DFT results

crystal; space group; case; theory; remark; result
AsBiCa2O6; Cmc21, #36; self-trapped hole (STH); r2SCAN; -; "trapping energy E_trap 0.53 eV; level energy relative to the VBM (E − E_VBM) 1.24 eV; energy cost of the lattice distortion 0.71 eV; migration barrier 0.03 eV"
In6S7; P21/m, #11; self-trapped hole (STH); r2SCAN; no self-trapped carrier was found; trapping energy E_trap 0.00 eV
ZnInGaO4; Cmcm; self-trapped electron; r2SCAN; no self-trapped carrier was found; trapping energy E_trap 0.00 eV
CdMg2Te3; Cc, #9; self-trapped hole (STH); r2SCAN+rVV10; no self-trapped carrier was found; trapping energy E_trap 0.00 eV
cubic pyrochlore Ge2O7Y2; -; self-trapped hole (STH); r2SCAN; -; "trapping energy E_trap 0.53 eV; level energy relative to the VBM (E − E_VBM) 1.54 eV; energy cost of the lattice distortion 1.01 eV; migration barrier 0.08 eV"
3R-CuO2Y; -; small electron polaron; r2SCAN; the carrier may be free; "trapping energy E_trap 0.69 eV; E_c − E_t 1.98 eV; energy cost of the lattice distortion 1.29 eV"
GeO5Pb3; P21, #4; small electron polaron; r2SCAN; no self-trapped carrier was found; trapping energy E_trap 0.00 eV
At5Br3K8; R-3m, #166; self-trapped hole (STH); r2SCAN+rVV10; -; "trapping energy E_trap 0.66 eV; level energy relative to the VBM (E − E_VBM) 2.04 eV; energy cost of the lattice distortion 1.38 eV"